formula; space group; method; L* value; CIE a*; b* coordinate in CIELAB colour space; C*
SrZnGaAl2; I4mm; r2SCAN; 81; -4; 1; 4
Co₅In; Cmmm; r2SCAN; 82; 2; 10; 11
HfZr3As2P2; P3m1; r2SCAN; 75; -1; 4; 5
Zr₂Ni₉Sb; P4/mmm; r2SCAN; 81; 5; 2; 5
RhIrTe₄; P2/m; r2SCAN+rVV10; 77; 0.00; -2; 2
Ni2AsP; P21/c; r2SCAN; 78; 1; 2; 2
SrCaIrGa; R3m; r2SCAN+rVV10; 74; -6; -6; 8
LaMgPtAu; R3m; r2SCAN; 78; 0.00; 16; 16
TaNi4Ga; C2/m; r2SCAN; 75; -1; -2; 2
La₃IrPt; C2/m; r2SCAN; 68; 7; -1; 7
Sc₆RuBi₂; P6̄2m; r2SCAN; 69; 1; -8; 8
RbBi₂; Fd3̄m; r2SCAN+rVV10; 94; 0.00; 7; 7
Ba2RuIrGe2; P-4m2; r2SCAN+rVV10; 66; 2; -4; 4
Sr₄InP; P4/mmm; r2SCAN; 62; 0.00; -4; 4
SrNi2P4; I4/mmm; r2SCAN; 70; 2; 4; 4
CaScP; I4/mmm; r2SCAN; 57; 3; -15; 15
Zr₁₂Co₆In; Im3̄; r2SCAN; 78; 2; -3; 3
Cu₃Ag; C2/c; r2SCAN; 86; 2; 10; 10
Ti₂FePd; P4/mmm; r2SCAN; 76; 2; 2; 3
Ca₂Fe₂Co₃C₄; Fmmm; r2SCAN; 76; 2; 2; 3
Sc₂Co₃Pt; P6₃/mmc; r2SCAN; 80; 3; 1; 3
L12 YAl3; Pm-3m; r2SCAN; 83; -2; -4; 4
SrZn₂Bi₂; I4/mmm; r2SCAN+rVV10; 79; -2; -2; 2
TiNiPdZn; I4̄m2; r2SCAN; 80; -4; 2; 4